DFT results

We ran r2SCAN on the (10-14) surface of Ba6SnNb4O18 (space group R-3m) (ending in BaO over Ba) and found that its γ<sub>surf</sub> is 1.01 J/m2.
We ran r2SCAN on the (0001) surface of BaTa2O3(PO4)2 (space group R-3m) (ending in half a plane of Ba over O) and found that its γ<sub>surf</sub> is 0.60 J/m2.
We ran r2SCAN on the (110) face of Ho<sub>2</sub>Pd<sub>2</sub>In (space group P4/mbm) (outermost layer half a layer of In, subsurface Ho) and found that its γ<sub>surf</sub> is 1.40 J/m2.
We ran r2SCAN on the (10-11) face of MnPd<sub>5</sub> (space group P-62m) (outermost layer half a layer of Mn, subsurface Pd) and found that its γ<sub>surf</sub> is 1.81 J/m2.
When the (110) face of B2 RhGa (outermost layer RhGa, subsurface RhGa) is calculated with r2SCAN, the γ<sub>surf</sub> is 1.29 J/m2.
When the (100) face of titanium diantimonide (space group I4/mcm) (outermost layer Sb, subsurface Ti) is calculated with r2SCAN, the γ<sub>surf</sub> is 1.04 J/m2.
When the (100) UH8C14O6 surface (space group C2/m, #12) (outermost layer O, subsurface 4 H) is calculated with r2SCAN+rVV10, the γ<sub>surf</sub> is 0.11 J/m2.
When the (010) face of Ca<sub>3</sub>In<sub>2</sub>As<sub>4</sub> (space group Pnnm) (outermost layer Ca, subsurface As) is calculated with r2SCAN+rVV10, the γ<sub>surf</sub> is 0.86 J/m2.
When the (10-10) face of CaZnGe (space group P6<sub>3</sub>/mmc) (outermost layer half a layer of Ca, subsurface ZnGe) is calculated with r2SCAN, the γ<sub>surf</sub> is 1.27 J/m2.
We ran r2SCAN+rVV10 on the (0001) face of molybdenum sulfide selenide (space group P-3m1) (outermost layer Se, subsurface Mo) and found that its γ<sub>surf</sub> is 0.18 J/m2.
We ran r2SCAN on the (100) surface of Zr3Sb (space group I-4) (ending in ZrSb over Zr) and found that its γ<sub>surf</sub> is 1.69 J/m2.
We ran r2SCAN on the (010) face of Bi<sub>3</sub>PtO<sub>7</sub> (space group C222<sub>1</sub>) (outermost layer half a layer of O, subsurface 2 Bi, half a layer of O and 4 O) and found that its γ<sub>surf</sub> is 0.87 J/m2.
When the (100) face of RbNa<sub>2</sub>NiO<sub>2</sub> (space group I4/mmm) (outermost layer RbNa<sub>2</sub>NiO<sub>2</sub>, subsurface RbNa<sub>2</sub>NiO<sub>2</sub>) is calculated with r2SCAN, the γ<sub>surf</sub> is 0.45 J/m2.
We ran r2SCAN on the (100) face of La<sub>2</sub>BiCuS<sub>5</sub> (space group Pnma) (outermost layer S, subsurface Bi) and found that its γ<sub>surf</sub> is 0.68 J/m2.
When the (001) surface of Cs2KRh(CN)6 (space group P21/c) (ending in N over half a plane of Cs and C) is calculated with r2SCAN, the γ<sub>surf</sub> is 0.19 J/m2.
When the (0001) face of SrPdP (space group P6<sub>3</sub>/mmc) (outermost layer half a layer of Sr, subsurface PdP) is calculated with r2SCAN, the γ<sub>surf</sub> is 1.23 J/m2.